{"compound": "CaO₃Sr₂", "space_group": "P3̄m1", "system": "mobile electrons", "method": "r²SCAN + spin-orbit coupling", "Seebeck coefficient S at T = 600 K and doping concentration 1e+18 cm⁻³ [uV/K]": -611, "Seebeck coefficient S at T = 600 K and doping concentration 1e+19 cm⁻³ [uV/K]": -413, "Seebeck coefficient S at T = 600 K and doping concentration 1e+20 cm⁻³ [uV/K]": -221, "Seebeck coefficient S at T = 600 K and doping concentration 1e+21 cm⁻³ [uV/K]": -73}